formula & case & method & remark & result \\
\hline
Si–C bond breaking by HF molecules in aqueous solution for Si(OH)$_3$–C$_6$H$_5$, a cluster model of an unexposed or plasma-treated low-k dielectric film & 3 further explicit waters, etchant at 1 mol/L, direct path with no adduct & ωB97M-V/C-PCM//B3LYP-D4 & this method missed its lab check & Gibbs energy barrier at 25 °C (largest rise from the reactants or any minimum reached first) 133.7 kJ/mol; log10 of the Eyring rate per bond in s⁻¹ (25 °C, 1 mol/L of etchant) -10.6 \\
the aqueous cleavage of the Si-H bond of SiH(CH3)2-H (a cluster model of hydrogen-rich SiC or SiCO) by F⁻ & 3 further explicit waters, etchant at 1 mol/L, associative path & LC-ωPBE-D3(BJ)/SMD//B3LYP-D4 & this method missed its lab check & Gibbs energy barrier at 25 °C (largest rise from the reactants or any minimum reached first) 111.8 kJ/mol; log10 of the Eyring rate per bond in s⁻¹ (25 °C, 1 mol/L of etchant) -6.8 \\
breaking of the Si-N bond by OH⁻(aq) in SiN_x modeled as the cluster Si(OH)$_3$-NHSiH$_3$ & 2 further explicit waters, etchant at 1 mol/L, an alternative to the lowest path found, associative path & ωB97M-V/C-PCM//B3LYP-D4 & this method missed its lab check; ωB97M-V's Si-N barriers are far below those from measured etch rates & Gibbs energy barrier at 25 °C (largest rise from the reactants or any minimum reached first) 60.8 kJ/mol \\
cleavage of the Si–N bond of the silicon nitride cluster model Si(OH)$_3$-NHSiH$_3$ by HF in aqueous solution & 1 further explicit water, etchant at 1 mol/L, associative path & ωB97M-V/C-PCM//B3LYP-D4 & this method missed its lab check; ωB97M-V's Si-N barriers are far below those from measured etch rates & Gibbs energy barrier at 25 °C (largest rise from the reactants or any minimum reached first) 65.5 kJ/mol; log10 of the Eyring rate per bond in s⁻¹ (25 °C, 1 mol/L of etchant) 1.3 \\